Calculated properties

- trigonal Cs1 F6 Ga1 Pd1 (P312): r²SCAN formation enthalpy -2.46 eV atom⁻¹
- tetragonal Sr3 Y1 Zn4 (P4/mmm): r²SCAN formation enthalpy -0.21 eV atom⁻¹